DFT results

| compound | method | smallest bond length between C of the adsorbate and Ru of the surface [Å] | longest C-C bond length in the adsorbate [Å] |
|---|---|---|---|
| CCCCC adsorbed on Ru(10-15) | rev-vdW-DF2 | 2.04 | 1.50 |